Simulation summary

amorphous Ta67Hf23Nb10 oxide; r2SCAN+rVV10 (remark: a learned potential made the glass); mass density (ρ): 7.451 g cm⁻³; Young modulus: 91.469 GPa; cation coordination number (mean): 5.722; bond length (mean): 1.988 Å; formation energy: -3.133 eV atom⁻¹
amorphous Se₀.₉₂As₀.₀₈; r2SCAN+rVV10 (remark: a learned potential made the glass; this method failed its lab check; its conductivities tend to be low); Allen-Feldman thermal conductivity at 300 K: 0.129 W/(m·K); thermal diffusivity D at T = 300 K: 0.101 mm²/s